Calculated properties

1. Re + Tl system (two neutral atoms in free space), best candidate found for the electronic ground state: scalar-relativistic r²SCAN highest occupied molecular orbital (HOMO) energy at r = 1 Å -5.17 eV, highest occupied molecular orbital (HOMO) energy at r = 1.1 Å -4.92 eV, highest occupied molecular orbital (HOMO) energy at r = 1.2 Å -4.72 eV, highest occupied molecular orbital (HOMO) energy at r = 1.3 Å -4.63 eV, highest occupied molecular orbital (HOMO) energy at r = 1.4 Å -4.74 eV, highest occupied molecular orbital (HOMO) energy at r = 1.5 Å -4.63 eV